Computed values

Formula & Symmetry & Case & Functional & Remark & Result \\
\hline
Sn$_2$Cu$_3$Ag$_3$ & P$\bar{6}$m2, hexagonal & -2.4% uniaxial strain along [1-100] & r2SCAN & - & density of states within about 0.2 eV of the Fermi energy 0.257 states/eV per atom; ΔE vs. the undeformed cell 2.838 meV atom⁻¹; σ (uniaxial, tension positive) -2.062 GPa \\
CdIn2SnSb4 & Cm & +0.75% biaxial strain in the (001) plane & PBEsol & doubtful & density of states within about 0.2 eV of the Fermi energy 0.052 states/eV per atom \\